Calculated properties

When the (130) surface of NiB [Cmcm] (no spin) is calculated with r²SCAN, the WF is 5.32 eV.

We ran r²SCAN on the (110) surface of terbium aluminum antimonide Tb6Al3Sb [Pmc2_1] and found that its WF is 3.59 eV.

We ran r²SCAN on the (101) surface of orthorhombic Mn2B and found that its WF is 4.64 eV.

We ran r2SCAN+rVV10 on the (10-10) surface of intermetallic LaCuAl [P-62m] and found that its WF is 2.71 eV.

When the (114) surface of intermetallic GdCo2Ga2 [I4/mmm] is calculated with r²SCAN, the WF is 3.49 eV.

We ran r²SCAN on the (10-13) surface of ordered ZrSb0.5P0.5 [P6_3/mmc] and found that its WF is 4.12 eV.

When the (001) surface of intermetallic Co3Ga [P4/mmm] is calculated with r²SCAN, the WF is 4.46 eV.

We ran r²SCAN on the (31-2) surface of tungsten aluminum silicide W2Al4Si [C2/m] and found that its WF is 4.57 eV.

We ran r²SCAN on the (20-21) surface of vanadium nitride VN [P6_3/mmc] and found that its WF is 3.88 eV. When VN (Fm-3m) is measured, the work function is 3.56 eV.

When the (010) surface of intermetallic Mn3Pd [Pmmn] is calculated with r²SCAN, the WF is 3.85 eV.

When the (411) surface of palladium silicide Pd8Si [I4/mmm] is calculated with r²SCAN, the WF is 4.84 eV.

When the (113) surface of intermetallic FePd6Au [P4/mmm] is calculated with r²SCAN, the WF is 4.94 eV.

When the (310) surface of B2 TiRe is calculated with r²SCAN, the WF is 3.78 eV.

We ran r2SCAN+rVV10 on the (111) surface of InGaSnGe2Te [Pmma] and found that its WF is 4.35 eV.

When the (110) surface of tantalum ruthenium silicide Ta2RuSi [P4_2/n] is calculated with r²SCAN, the WF is 4.17 eV.

We ran r2SCAN+D4 on the (110) surface of Li2CdGe [F-43m] and found that its WF is 2.07 eV.

We ran GGA-PBEsol on the (110) surface of hafnium cobalt hydride Hf2Co2H [Cmce] and found that its WF is 3.66 eV.

When the (20-1) surface of vanadium chromium cobalt silicide VCrCo2Si2 [P2_1/m] is calculated with r²SCAN, the WF is 4.39 eV.

We ran r²SCAN on the (211) surface of ordered PtIn1.5Al0.5 [Ibam] and found that its WF is 4.13 eV.

When the (102) surface of intermetallic Sc2ZnAl3 [Fmmm] is calculated with r²SCAN, the WF is 3.99 eV.

When the (011) surface of niobium tungsten cobalt boride Nb2WCoB3 [Cmcm] is calculated with r²SCAN, the WF is 4.16 eV.

We ran r²SCAN on the (10-12) surface of niobium manganese silicide Nb2Mn3Si [P6_3/mmc] and found that its WF is 3.77 eV.

When the (110) surface of intermetallic TaRhCu [I4mm] is calculated with r²SCAN, the WF is 4.94 eV.

When the (001) surface of intermetallic ReIr [Pmma] is calculated with r²SCAN, the WF is 5.11 eV.